## gaseous SiCl3(SH), name: trichloro(sulfanyl)silane
binary-encounter-Bethe (BEB) theory on G0W0 levels//ωB97X-D3(BJ) results
remark: not checked against measurements
total electron-impact ionization cross section at 12 eV: 0.202 Å²
total electron-impact ionization cross section at 15 eV: 2.10 Å²
total electron-impact ionization cross section at 20 eV: 6.29 Å²
total electron-impact ionization cross section at 30 eV: 11.9 Å²
total electron-impact ionization cross section at 50 eV: 16.0 Å²
total electron-impact ionization cross section at 70 eV: 16.6 Å²

## gaseous HOCO, name: hydroxyformyl radical
binary-encounter-Bethe (BEB) theory on G0W0 levels//ωB97X-D3(BJ) results
remark: not checked against measurements
total electron-impact ionization cross section at 12 eV: 0.0798 Å²
total electron-impact ionization cross section at 15 eV: 0.310 Å²
total electron-impact ionization cross section at 20 eV: 1.09 Å²
total electron-impact ionization cross section at 30 eV: 2.62 Å²
total electron-impact ionization cross section at 50 eV: 4.20 Å²
total electron-impact ionization cross section at 70 eV: 4.78 Å²

## gaseous AsH2(NCO), name: (isocyanato)arsine
binary-encounter-Bethe (BEB) theory on G0W0 levels//ωB97X-D3(BJ) results
remark: not checked against measurements
total electron-impact ionization cross section at 12 eV: 0.307 Å²
total electron-impact ionization cross section at 15 eV: 1.16 Å²
total electron-impact ionization cross section at 20 eV: 3.11 Å²
total electron-impact ionization cross section at 30 eV: 6.03 Å²
total electron-impact ionization cross section at 50 eV: 8.50 Å²
total electron-impact ionization cross section at 70 eV: 9.09 Å²

## gaseous NbF4(NHtBu), name: (tert-butylamido)tetrafluoroniobium
binary-encounter-Bethe (BEB) theory on G0W0 levels//ωB97X-D3(BJ) results
remark: not checked against measurements
total electron-impact ionization cross section at 12 eV: 0.151 Å²
total electron-impact ionization cross section at 15 eV: 1.13 Å²
total electron-impact ionization cross section at 20 eV: 5.31 Å²
total electron-impact ionization cross section at 30 eV: 12.3 Å²
total electron-impact ionization cross section at 50 eV: 18.9 Å²
total electron-impact ionization cross section at 70 eV: 21.1 Å²